Simulation summary

SiO2 on (11-20) 4H-SiC, Si atom (bonded to 2 O at 1.65 to 1.68 Å, 1 C at 1.88 Å and 1 Si at 2.37 Å; 1.5 Å from the defect's centre; 0.7 Å into the amorphous SiO2 from the interface) at an O vacancy (charge -2; 2.0 Å into the amorphous SiO2 from the interface) in a stack
functional: HSE06
remark: one small model of the interface; its carriers may lie in a trap of the stack's own; the defect has rebonded away from its first site
intrinsic-atomic-orbital (IAO) charge of Si (ground state): 1.12 e